Simulation summary

Nb substituting for W next to C substituting for S in free-standing single-layer 2H-WS2 by rev-vdW-DF2 (remark: not checked against measurements) => formation energy when neutral (from bcc Nb, graphite, bcc W and α-S) 3.23 eV